{"compound": "amorphous Si64C26O10 at 2.358 g/cm³", "method": "r²SCAN+rVV10", "remark": "a learned potential made the glass", "elastic modulus [GPa]": 136, "CN_avg": 3.69, "average distance between bonded atoms [angstrom]": 2.057, "energy of formation ΔE_f [eV/atom]": -0.161, "pressure P [GPa]": -5.2}
{"compound": "Ge–Se–S glass (45 at.% Ge, 29 at.% Se and 26 at.% S)", "method": "r2SCAN", "remark": "a learned potential made the glass", "static relative permittivity ε_r": 15.3}
{"compound": "amorphous In78Zn15Zr7 oxide", "method": "r²SCAN with HSE06's shift", "remark": "a learned potential made the glass", "RI at 633 nm": 2.133}
{"compound": "HfNbSiAlOx glass (Hf:Nb:Si:Al = 45:24:23:8)", "method": "r²SCAN+rVV10", "remark": "a learned potential made the glass", "density [g cm⁻³]": 6.006, "elastic modulus [GPa]": 96.8, "average cation CN": 5.37, "average distance between bonded atoms [angstrom]": 1.962, "energy of formation ΔE_f [eV/atom]": -3.26}
{"compound": "Sb–S glass (21 at.% Sb and 79 at.% S)", "method": "r²SCAN+rVV10", "remark": "a learned potential made the glass", "density [g cm⁻³]": 3.117, "elastic modulus [GPa]": 15.0, "average distance between bonded atoms [angstrom]": 2.331, "energy of formation ΔE_f [eV/atom]": -0.0332}
{"compound": "C:H glass (44 at.% H, mass density 2.308 g cm⁻³)", "method": "r²SCAN+rVV10", "remark": "a learned potential made the glass", "elastic modulus [GPa]": 291, "CN_avg": 3.68, "average distance between bonded atoms [angstrom]": 1.493, "energy of formation ΔE_f [eV/atom]": 0.210, "pressure P [GPa]": 26}
{"compound": "amorphous In63Mg26Sn11 oxide", "method": "r²SCAN with HSE06's shift", "remark": "a learned potential made the glass", "RI at 633 nm": 2.030}
{"compound": "HfTaOx glass (Hf:Ta = 67:33)", "method": "r²SCAN+rVV10", "remark": "a learned potential made the glass", "density [g cm⁻³]": 9.058, "elastic modulus [GPa]": 141, "average cation CN": 6.34, "average distance between bonded atoms [angstrom]": 2.076, "energy of formation ΔE_f [eV/atom]": -3.48}